Computed values

Q: What does DFT (PBEsol) give for the (010) surface of Pd2GeSi (P21/m) (3.5 Å film)?
A: The work function φ is 4.62 eV.

Q: What does SCAN give for a neutral Te vacancy in Li2ZrTeO6 (R3) (40-atom cell, from the pure elements) (remark: doubtful: it includes the strain energy of another functional's geometry)?
A: The E$_{form}$ is 13.43 eV.

Q: What does SevenNet-0+D3(BJ) (machine-learned potential) give for the (110) theta-Al$_{2}$O$_{3}$ surface (8.6 Å thick)?
A: The surface energy per unit area is 2.17 J/m².
Measurements on Al2O3 (phase not stated) find a mean surface energy of 0.905 J/m² (face).

Q: What does RPBE give for the (11-20) ordered Hf$_{0.25}$Zr$_{0.75}$ surface (#187) (6.4 Å thick)?
A: The work function φ is 3.12 eV.

Task: estimate the vdW-DF-cx result for CaF2-type NiSi$_{2}$.
Answer: density of states within about 0.2 eV of the Fermi energy 0.297 states/eV per atom and mean Fermi speed 6.940 10⁵ m/s

Task: estimate the DFT (PBE) result for the (110) Ag surface (8.8 Å thick).
Answer: mean distance to the closest neighbouring atom 2.870 Å, film thickness measured between the outermost atomic centers 7.163 Å and shortest interatomic distance 2.868 Å

Task: estimate the DFT (PBE) result for a $\mathrm{V_{Se}}^{×}$ center (next to 2 Bi and 1 Sb) in a sheet of BiSbSe$_{2}$Te (20-atom host supercell, chemical potentials taken from the elemental phases) (remark: doubtful: it includes the strain energy of another functional's geometry).
Answer: E$_{form}$ 1.32 eV

Task: estimate the HSE06@PBE result for ordered Hg$_{0.25}$Zn$_{0.75}$S (#8).
Answer: theoretical lowest direct band-gap energy E$_{dir}$ 2.297 eV

Q: What does DFT (PBEsol) give for a $\mathrm{In_{Sn}}$ center in ordered Sn$_{0.125}$Ge$_{0.875}$ (#156) (1 out of 4) (remark: doubtful)?
A: The net spin magnetization integrated over the cell is 0.183 μ_B and the largest atomic spin magnetic moment is 0.010 μ_B.

Task: estimate the DFT (PBEsol) result for Sc$_{3}$InGa$_{2}$N$_{6}$ (#12).
Answer: incompressibility 209 GPa

Task: estimate the WC result for Sr$_{2}$AlInSn$_{2}$ (#186).
Answer: theoretical electronic band gap 0.00 eV

Q: What does SevenNet-l3i5+D3(BJ) (machine-learned potential) give for HfZrSiGeO$_{8}$ (#119)?
A: The VRH shear modulus G is 88.56 GPa, the E$_{VRH}$ is 233.2 GPa, the C11 is 377.9 GPa, the C12 is 74.70 GPa, the C13 is 144.6 GPa and the C33 is 446.9 GPa.